Q: What does GGA-PBEsol give for ordered Zr<sub>3</sub>Mo<sub>0.5</sub>W<sub>0.5</sub>N<sub>6</sub> [Cm]?
A: The energy of mixing from Zr3WN6 and Zr3MoN6 in the Cmc21 structure is 0.065 meV/atom.